Computed values

substitutional Te solute at the (221)[1-10] Σ9 symmetric tilt grain boundary of fcc Cu, one Te atom per 0.39 nm² of GB area, tension normal to the GB at 0 K, lateral lattice parameters fixed, 80-site bicrystal, minimum width 5.1 Å, GB spacing 12 Å
functional: RPBE
remark: not checked against measurements; usually a few % past an instability
theoretical tensile strength (peak normal stress): 7.7 GPa

K1 O3 Ta1 (#221), cubic perovskite phase, loaded in tension along [100] under uniaxial-stress conditions
functional: HSE06 on r2SCAN geometries
remark: the same calculation in r2SCAN missed its lab check; in r2SCAN an instability sets in before the peak
theoretical tensile strength (estimated at the strain of the r2SCAN stress peak): 33.5 GPa

As1 B1 (#216), under uniaxial tension along [211], all other stress components relaxed
functional: HSE06 on r2SCAN geometries
remark: the same calculation in r2SCAN missed its lab check
theoretical tensile strength (estimated at the strain of the r2SCAN stress peak): 32.6 GPa

V (Im-3m), in tension along [111], other stresses relaxed
functional: RPBE
remark: the same calculation in r2SCAN missed its lab check; in r2SCAN an instability sets in before the peak
ideal tensile strength (first maximum of the true stress): 30.4 GPa